rVV10 gives Ga3 In3 S1 Se2 Te3 in P1 a bulk modulus of 23 GPa. PET-MAD-S 1.6 (machine-learned potential) predicts that Ca1 Mg2 S2 Se1 in Immm has a bulk modulus of 65 GPa. PET-MAD-S 1.6 (machine-learned potential) predicts that Al2 La2 S1 in R-3m has a bulk modulus of 66 GPa. PET-OMAD-S (machine-learned potential) gives C2 Co1 Sc1 in Amm2 a bulk modulus of 192 GPa. PBEsol predicts that NbV3CN3 in P3m1 has a bulk modulus of 332 GPa. PBEsol gives C5 Si3 Ti2 in P3m1 a bulk modulus of 197 GPa. PBEsol gives ordered Sc0.875In0.125N in Cmmm a bulk modulus of 209 GPa. PBEsol gives Cu4 Hf1 Zn1 in F-43m a bulk modulus of 157 GPa. PET-OMAD-S (machine-learned potential) predicts that Al1 Au1 Hf1 in F-43m has a bulk modulus of 136 GPa. SevenNet-0 (machine-learned potential) predicts that C1 N1 Zr3 in R32 has a bulk modulus of 182 GPa. SG4 predicts that Cu1 Li1 S1 in P-6m2 has a bulk modulus of 61 GPa. HSE06 predicts that Br6 Pd1 Tl2 in Fm-3m has a bulk modulus of 14 GPa. PET-MAD-S 1.6 (machine-learned potential) gives HfZrRuZn in I4/mmm a bulk modulus of 126 GPa. PBEsol predicts that Au1 N1 Pd1 Sr2 in P4/mmm has a bulk modulus of 68 GPa. PET-OMat-S+D3(BJ) (machine-learned potential) gives Te2P2S in R-3m a bulk modulus of 52 GPa. PBEsol predicts that WNi2 in Immm has a bulk modulus of 279 GPa.